Calculated properties

Task: estimate the SG4 result for Ga5MgPt4 (Cm) (remark: doubtful: it includes the strain energy of another functional's geometry).
Answer: enthalpy of mixing ΔH_mix from the P-3m1 end members Pt2Mg3 and Pt2Ga3 -37.04 meV per atom